Formula, Case, Method, Remark, Result
baddeleyite-type HfO₂, "pair made of the O self-interstitial and Nb replacing Hf, charge -2, spin 1/2, about C1 symmetry, nucleus: Nb with 8 O at 2.03 to 2.37 Å, part of the defect and with the most spin", HSE, not checked against measurements, quadrupole coupling eQVzz/h of ⁹³Nb 79.7 MHz; field-gradient asymmetry η 0.64
In₂O₃ in the amorphous state, "O atom (neighbours In at 2.08 Å (which has 5 O), In at 2.16 Å (6 O), In at 2.20 Å (4 O), In at 2.24 Å (5 O); 2.52 Å from the defect) at interstitial H (charge -1; as H on metal; nearest metals In at 1.9 Å, In at 2.0 Å, In at 2.9 Å, In at 3.3 Å and In at 3.4 Å)", r²SCAN ΔSCF, "not checked against measurements; a learned potential made the glass; the structure isn't a minimum in HSE06; usually not the lowest form at this charge; without the cell's charged background, about 0.2 eV higher per unit of positive charge", core-level O 1s binding-energy shift (relative to its element's mean in the defect-free film) 0.15 eV